First-principles data

| compound | symmetry | system | functional | remark | result | measured |
|---|---|---|---|---|---|---|
| GeSi5 | P-6m2 | neutral Si vacancy (site 5 of 5), 48-atom cell | v2-sregTM | doubtful: the cell, or its vacuum, may be too small for this result | calculated maximum bandgap in the neighbourhood of the Fermi energy 0.333 eV; calculated electronic gap between occupied and empty levels 0.333 eV | - |
| Mg2CdZnTe4 | R3m | neutral Mg antisite on the Cd site, 32-site supercell | HSE | - | calculated maximum bandgap in the neighbourhood of the Fermi energy 2.194 eV; calculated electronic gap between occupied and empty levels 2.194 eV | - |
| dolomite-type SrMgC2O6 | - | Ga at the C position, site fraction 1/8 | HSE | - | calculated maximum bandgap in the neighbourhood of the Fermi energy 5.699 eV; calculated electronic gap between occupied and empty levels 0.514 eV; total magnetic moment per cell 1 μ_B; largest atomic spin magnetic moment 0.249 μ_B | - |
| Cr4CoGaS8 | F-43m | - | HSE | doubtful | calculated maximum bandgap in the neighbourhood of the Fermi energy 0.640 eV | - |
| LiAgCl2 | P-4m2 | neutral Ar at an interstitial site, 32-site supercell | DD-PBE0 | - | calculated maximum bandgap in the neighbourhood of the Fermi energy 5.523 eV; calculated electronic gap between occupied and empty levels 5.523 eV | - |
| Mg2CdSe3 | Cc | - | HSE | - | calculated maximum bandgap in the neighbourhood of the Fermi energy 2.837 eV; calculated electronic gap between occupied and empty levels 2.837 eV | - |
| KBiSeTe | R3m | Sb at the Se position, site fraction 1/7 | RS-DDH | - | calculated maximum bandgap in the neighbourhood of the Fermi energy 0.925 eV; total magnetic moment per cell 1 μ_B; largest atomic spin magnetic moment 0.286 μ_B | - |
| SnSi5C6 | Pmm2 | neutral C antisite on the Sn site, 72-site supercell | GGA-PBEsol | - | calculated maximum bandgap in the neighbourhood of the Fermi energy 0.946 eV; calculated electronic gap between occupied and empty levels 0.946 eV | - |
| thortveitite-type Sc2Ge2O7 | C2/m | V substituting for Ge, 12.5% V | HSE | - | calculated maximum bandgap in the neighbourhood of the Fermi energy 2.966 eV; calculated electronic gap between occupied and empty levels 2.966 eV; total magnetic moment per cell 1 μ_B; largest atomic spin magnetic moment 0.789 μ_B | - |
| ZrNH | F-43m | - | HSE | - | calculated maximum bandgap in the neighbourhood of the Fermi energy 2.692 eV; calculated electronic gap between occupied and empty levels 2.692 eV | - |
| MgHg5SeTe5 | P1 | - | HSE | - | calculated maximum bandgap in the neighbourhood of the Fermi energy 0.203 eV; calculated electronic gap between occupied and empty levels 0.203 eV | - |
| wurtzite MgTe | - | Be at the Mg position, 6.25% Be-doped | DD-RSH-CAM | doubtful: differences from other cells or methods may come from unequal k-meshes, smearings or other settings | calculated maximum bandgap in the neighbourhood of the Fermi energy 3.647 eV; calculated electronic gap between occupied and empty levels 3.647 eV | undoped MgTe (β, wurtzite, P63mc): band gap 3.49 eV (direct) |
| zircon-type LuVO4 | I4_1/amd | - | optB88-vdW | - | calculated maximum bandgap in the neighbourhood of the Fermi energy 2.934 eV; calculated electronic gap between occupied and empty levels 2.934 eV | band gap 3.8 eV (single crystal) |
| BaAgAuS2 | C2/m | neutral Au vacancy, 30-atom cell | HSE | - | calculated maximum bandgap in the neighbourhood of the Fermi energy 2.033 eV; calculated electronic gap between occupied and empty levels 0.000 eV | - |
| Cd2SnSe4 | I-4 | Ti at the Sn position, site fraction 1/5 | HSE | - | calculated maximum bandgap in the neighbourhood of the Fermi energy 1.974 eV; calculated electronic gap between occupied and empty levels 1.974 eV | - |
| As2SSe2 | R-3m | - | OFR2 | - | calculated maximum bandgap in the neighbourhood of the Fermi energy 0.510 eV; calculated electronic gap between occupied and empty levels 0.510 eV | As2SSe2 (amorphous): optical gap 1.62 eV (298 K, photon energy where absorption coefficient is about 8 cm-1, optical transmission) |
| MgSiO3 post-perovskite | Cmcm | As at the Si position, site fraction 1/12 | MGGAC | - | calculated maximum bandgap in the neighbourhood of the Fermi energy 2.861 eV; calculated electronic gap between occupied and empty levels 0.622 eV | undoped MgSiO3 (enstatite, Pbca): band gap 8.8 eV (300 K, normal-incidence specular reflectance) |
| As5Te7I | P1 | - | HSE06+D3(BJ) | - | calculated maximum bandgap in the neighbourhood of the Fermi energy 0.667 eV; calculated electronic gap between occupied and empty levels 0.667 eV | - |
| K2NaCuF6 elpasolite | - | Au at the Cu position, site fraction 1/4 | HSE | - | calculated maximum bandgap in the neighbourhood of the Fermi energy 2.963 eV; calculated electronic gap between occupied and empty levels 1.156 eV; total magnetic moment per cell 4 μ_B; largest atomic spin magnetic moment 1.204 μ_B | - |
| ZrVO4 | P2/c | neutral V vacancy, 24-atom cell | HSE | - | calculated maximum bandgap in the neighbourhood of the Fermi energy 1.429 eV; calculated electronic gap between occupied and empty levels 0.407 eV; total magnetic moment per cell 1 μ_B; largest atomic spin magnetic moment 0.417 μ_B | - |
| Rb2NaCrCl6 | Fm-3m | Zn at the Cr position, site fraction 1/4 | B3LYP | - | calculated maximum bandgap in the neighbourhood of the Fermi energy 2.981 eV; total magnetic moment per cell 8 μ_B; largest atomic spin magnetic moment 2.593 μ_B | - |
| Cs3KS2 | P-4m2 | neutral Cs vacancy (site 1 of 3), 24-site supercell | TASK | - | calculated maximum bandgap in the neighbourhood of the Fermi energy 4.617 eV; calculated electronic gap between occupied and empty levels 0.000 eV | - |
| CaTl2O4 | Cmcm | neutral Ca vacancy, 42-site supercell | MS0 | - | calculated maximum bandgap in the neighbourhood of the Fermi energy 0.213 eV; calculated electronic gap between occupied and empty levels 0.000 eV | - |
| SnSi3 | P-4m2 | Al substituting for Sn (site 2 of 2), 16.7% Al | HSE | - | calculated maximum bandgap in the neighbourhood of the Fermi energy 0.211 eV; calculated electronic gap between occupied and empty levels 0.000 eV | - |